crystal  space group  method  result
In4Pd2Er5  Pbam, #55  r2SCAN  shear elastic modulus 39.7 GPa; E-modulus 101 GPa; Poisson's ratio 0.28; mass density 9.68 g/cc; B 75.8 GPa; universal anisotropy factor AU 0.41
Nb2FeSi2  Immm  r2SCAN  unscreened intraband plasma energy 3.32 eV; minimum unscreened plasma energy over polarizations 3.01 eV; lowest bulk plasmon energy 20.61 eV; absorptance averaged over the solar spectrum in the opaque limit 45 %; T_lum (film thickness 10 nm) 23 %; spectral width of the indefinite-permittivity range 0.00 eV
Mn4MgS8  F-43m, #216  r2SCAN  real permittivity ε′ at 633 nm 5.1; imaginary dielectric function ε2(633 nm) 7.2
Ir3WTi4  I4/mmm, #139  r2SCAN  Ti 3d orbital occupancy per atom 2.8; titanium 3d band centre (filled states only, Fermi level at zero) -2.94 eV; W 5d orbital occupancy per atom 5.3; tungsten 5d band centre (filled states only, Fermi level at zero) -2.28 eV; Ir 5d orbital occupancy per atom 7.9; iridium 5d band centre (filled states only, Fermi level at zero) -4.00 eV
Y3ScCSb2  Immm  r2SCAN  lightness (L*) 63; colour parameter a* 0.00; yellowness (b*) -8; chroma C* 8
Ga4Pd3Ca2  Fmmm, #69  r2SCAN  partial DOS of Ca 3d states at EF per eV and Ca atom 0.27; partial DOS of Pd 4d states at EF per eV and Pd atom 0.20; partial DOS of Ga 4s states at EF per eV and Ga atom 0.074; partial DOS of Ga 4p states at EF per eV and Ga atom 0.46
C7H4Ag2O6S  C2/c, #15  r2SCAN+rVV10  closest H–O contact distance 0.99 angstrom; closest H–C contact distance 1.08 angstrom; closest C–O contact distance 1.25 angstrom; C–C nearest-neighbor distance 1.38 angstrom; closest O–S contact distance 1.46 angstrom; closest Ag–O contact distance 2.19 angstrom
Y8PdGe3Te4  R-3m  r2SCAN+rVV10  imaginary part of the dielectric constant due to interband transitions at 0.5 eV 16; imaginary part of the dielectric constant due to interband transitions at 0.75 eV 11; imaginary part of the dielectric constant due to interband transitions at 1 eV 10; imaginary part of the dielectric constant due to interband transitions at 1.25 eV 9.9; imaginary part of the dielectric constant due to interband transitions at 1.5 eV 11; imaginary part of the dielectric constant due to interband transitions at 2 eV 11